When V_Si[0] (site 2 of 5) in Ti6Zr2Si7Ge in Cm (pure-element reservoirs, 32-atom supercell) is calculated with DFT-PBEsol, the formation energy is 2.9 eV. We ran DFT-HSE06 on lanthanum copper silicide (La2Cu3Si) in P63/mmc (remark: doubtful: it includes the strain energy of another functional's geometry) and found that its formation energy is -0.3 eV per atom. We ran WC on the (110) surface of chalcopyrite CuBSe2 in I-42d (7.4 Å film) and found that its computed smallest direct gap is 1.404 eV. We ran rev-vdW-DF2 on V_S[0] (site 4 of 4) in Sn3Pb4S4Se3 in Cm (pure-element reservoirs, 42-atom supercell) (remark: doubtful: it includes the strain energy of another functional's geometry) and found that its formation energy is 2.4 eV. We ran r2SCAN+SOC on the (100) surface of CaRh2Ge2 in P4/nmm (8.4 Å film) and found that its work function is 4.0 eV. We ran rVV10 on a (101)-oriented CuAu-type IrNb surface (6.9 Å thin film) (remark: doubtful: the cells may differ in a second way, such as a distortion that only some of them made, so their differences needn't come from the stated change) and found that its work function is 4.7 eV. We ran DFT-HSE06 on sodium platinum selenide (Na2PtSe2) in Cmc21 and found that its computed band gap is 1.8 eV. When Cl_I (next to 3 Mg) in magnesium vanadium iodide (Mg2VI6) in P-1 (1-in-24 replacement) is calculated with r2SCAN+D3(BJ), the net spin moment of the cell is 12 μB and the largest spin moment on one atom is 2.789 μB. We ran r2SCAN+D3(BJ) on the (101) surface of CaCl2 in P42/mnm (13.9 Å film) and found that its ionization energy is 7.6 eV. We ran DFT-r2SCAN on a two-dimensional structure of tantalum palladium nickel telluride (TaPdNiTe3) in P21/m (1 ML) (remark: doubtful: it includes the strain energy of another functional's geometry) and found that its formation energy is -0.4 eV per atom. When F_O in platinum cobalt oxide (PtCoO2) in R-3m (1-in-14 replacement) is calculated with DFT-HSE06 (remark: doubtful: it includes the strain energy of another functional's geometry), the substitution energy is 1.5 eV. When a (110)-oriented HgCu2GeS2Te2 surface in Fmm2 (5.8 Å thin film) is calculated with DFT-PBEsol, the computed smallest direct gap is 0.569 eV.